Simulation summary

Within r²SCAN, Rb₂TbHoO₄ in #10 is found to have an electron effective mass me* at 15° to [101̄] of 0.54 m0, an electron m* (∥ b) of 0.64 m0 and an electron effective mass me* at 8° to [101] of 0.68 m0. vanadium pentoxide in #1 was studied in r²SCAN+rVV10, where its electron effective mass me* at 2° to [101] equals 1.1 m0, its electron effective mass at 14° from the normal to the ac plane equals 2.1 m0 and its electron effective mass me* at 15° to [101̄] equals 43 m0.